DFT results

(001)-oriented SrMoO₃/P4mm-KNbO₃/SrMoO₃ heterostructure with SrO-terminated electrodes under short-circuit boundary conditions, 17 cation planes thick, ending in NbO2, cubic perovskite SrMoO3 strained to fit the film, abrupt single-domain model, planes counted from the interface that the polarization points away from by r2SCAN+rVV10 (remark: not checked against measurements) → local density of states at the Fermi energy in cation plane 13 0.66 per eV per cation, local density of states at the Fermi energy in cation plane 14 0.0071 per eV per cation, local density of states at the Fermi energy in cation plane 15 0.43 per eV per cation, local density of states at the Fermi energy in cation plane 16 0.0046 per eV per cation, local density of states at the Fermi energy in cation plane 17 0.38 per eV per cation
shorted PbTiO₃-based FeCAP (P4mm phase, (001) orientation) with Pt(001) electrodes, 17 cation planes thick, ending in PbO, fcc Pt strained to fit the film, single domain, with Ba in place of all the outermost cations at its top interface, polarized toward the top interface, planes counted from the interface that the polarization points away from by r2SCAN+rVV10 (remark: not checked against measurements) → local density of states at the Fermi energy in cation plane 13 1.7e-05 per eV per cation, local density of states at the Fermi energy in cation plane 14 0.00076 per eV per cation, local density of states at the Fermi energy in cation plane 15 0.00033 per eV per cation, local density of states at the Fermi energy in cation plane 16 0.0070 per eV per cation, local density of states at the Fermi energy in cation plane 17 0.018 per eV per cation
a shorted capacitor of tetragonal (P4mm) PbZr0.5Ti0.5O3 (001) between Pt(001) electrodes, 17 cation planes thick, ending in PbO, ordered alloy, fcc Pt strained to fit the film, abrupt single-domain model, planes counted from the interface that the polarization points away from by r2SCAN+rVV10 (remark: not checked against measurements) → local density of states at the Fermi energy in cation plane 13 5.6e-05 per eV per cation, local density of states at the Fermi energy in cation plane 14 0.00049 per eV per cation, local density of states at the Fermi energy in cation plane 15 0.0019 per eV per cation, local density of states at the Fermi energy in cation plane 16 0.012 per eV per cation, local density of states at the Fermi energy in cation plane 17 0.072 per eV per cation
a shorted capacitor of tetragonal (P4mm) PbTiO3 (001) between SrO-ended SrRuO3(001) electrodes, 21 cation planes thick, ending in TiO2, cubic perovskite SrRuO3 strained to fit the film, abrupt single-domain model, planes counted from the interface that the polarization points away from by r2SCAN+rVV10 (remark: not checked against measurements) → local density of states at the Fermi energy in cation plane 13 4.2e-07 per eV per cation, local density of states at the Fermi energy in cation plane 14 2e-06 per eV per cation, local density of states at the Fermi energy in cation plane 15 8.6e-06 per eV per cation, local density of states at the Fermi energy in cation plane 16 1.7e-05 per eV per cation, local density of states at the Fermi energy in cation plane 17 0.00032 per eV per cation, local density of states at the Fermi energy in cation plane 18 0.00023 per eV per cation